## HfO2 (amorphous, 6.7 surface F per nm²), surface Hf atom (bonded to 5 O and F, and to Br of the adsorbate; 3.2 Å below the adsorbate-free surface's top heavy atom) beside reacted HBr (split into Br (on Hf) and H (on O)), coverage 0.84 per nm²
r2SCAN ΔSCF on r2SCAN+rVV10 geometries results
remark: its lab check passed, but had no case like this; one small patch, and a learned potential made the glass; the surface is metastable, as it has a lower form; its calibration, in a metal, may not carry over; other products may be lower; less sure for a transition metal in a compound
binding energy E_b of the hafnium 4f7/2 level with respect to the vacuum level of the surface without adsorbates (calibrated to one measured line): 22.39 eV